First-principles data

Mo$_2$WTaSe$_8$ (Pmm2, orthorhombic), neutral Ta-on-Mo antisite defect (Ta$_\text{Mo}$) (site 2 of 2), 24-atom cell, from the pure elements | optB88-vdW (remark: doubtful: it includes the strain energy of another functional's geometry) | E$_f$ -0.3 eV
Ir$_3$RuSi$_8$ (Cmmm, orthorhombic) | revPBE | D(E) averaged from about 0.4 eV below to about 0.4 eV above E$_F$ 0.443 states/eV per atom
corundum-type In$_2$O$_3$(0001) slab, 4.8 Å film | PBEsol | ionization potential 5.6 eV [observed: In2O3 (Ia-3): ionisation energy 8.15 eV]
δ-HfN, Zr substitutional on Hf (Zr$_\text{Hf}$), 6.25% Zr | PBE | a-axis lattice constant 4.551 Å | mean distance between the dopant and its 6 nearest neighbours 2.309 Å | per-atom volume change ΔV/V$_0$ 0.215 %
NiFeLi$_2$O$_4$ (I$\bar{4}$m2, tetragonal) | r²SCAN | largest local magnetic moment (spin contribution) 3.187 μ_B
B20 MnSi(001) slab, 4.5 Å film | MACE-MPA-0 (machine-learned potential) | surface energy per unit area 1.8 J/m^2
WC-type NbN(11$\bar{2}$0) slab, 11.8 Å film | PBE | mean NN distance 2.178 Å | separation of the film's two opposite outermost atomic planes 10.17 Å | shortest nearest-neighbor distance 2.059 Å
InBP$_2$(11$\bar{2}$0) slab (R3m, rhombohedral), 3.7 Å film | PBE | electron affinity 4.2 eV